Compound; Symmetry; Functional; Remark; E_mix (ref. Hg2SeTe and Hg2STe, both P3m1) [meV per atom]
Hg8Se3STe4; P3m1, #156; DFT-PBE; doubtful: it includes the strain energy of another functional's geometry; -0.296
Hg4SeSTe2; Pm, #6; SCAN; doubtful: it includes the strain energy of another functional's geometry; -0.465
Hg8SeS3Te4; P3m1, #156; DFT-PBE; doubtful: it includes the strain energy of another functional's geometry; -0.227